Computed values

Task: estimate the HSE result for the Li_i–C_O complex in baddeleyite-type HfO2 (charge 0, spin 1/2, on the O site with 4 Hf at a mean 2.20 Å, about C1 symmetry, nucleus: O with 4 Hf at 2.12 to 2.28 Å, 2.72 Å from the atom with the most spin).
Answer: isotropic ¹⁷O hyperfine coupling a -12.3 MHz, axial ¹⁷O hyperfine coupling b (A∥ = a + 2b) -3.90 MHz, quadrupole coupling eQVzz/h of ¹⁷O 0.72 MHz, field-gradient asymmetry η 0.43, net spin on the atom (in its Voronoi cell) 0.025 electrons and net s spin on the atom (in its PAW sphere) 0.002 electrons